When a Hf substitutional on vanadium in AuFe4V (F-43m) (1 in 4) is calculated with EV93 (remark: doubtful), the DOS near E_F (about ±0.4 eV) is 0.746 states/eV per atom, the degree of spin polarisation around E_F is -21.23 %, the total spin moment m_s of the cell is 26.41 Bohr magnetons and the maximum atom-resolved spin moment is 2.029 Bohr magnetons.
When a Zn substitutional on Cu (4-fold site) in AuCu3La2As4 (C222) (1 in 9) is calculated with GGA-PBEsol, the DOS near E_F (about ±0.4 eV) is 0.284 states/eV per atom.
We ran WC on Sc8C3N (R-3m) and found that its DOS near E_F (about ±0.4 eV) is 0.750 states/eV per atom.
When a Cr substitutional on Sn in NiAs-type SnPt (1 in 16) is calculated with r²SCAN, the DOS near E_F (about ±0.4 eV) is 0.375 states/eV per atom, the degree of spin polarisation around E_F is 7.31 %, the total spin moment m_s of the cell is 4.111 Bohr magnetons and the maximum atom-resolved spin moment is 3.807 Bohr magnetons.